Computed values

## NaLiCdO2 (P3m1)
r²SCAN results
volumetric mass density: 4.69 g/cc
ΔE vs. competing phases: 20 meV per atom
E_coh: 3.38 eV atom⁻¹

## Ag2HgBr4 (I-4)
r²SCAN results
volumetric mass density: 5.50 g/cc
ΔE vs. competing phases: 31 meV per atom
E_coh: 2.12 eV atom⁻¹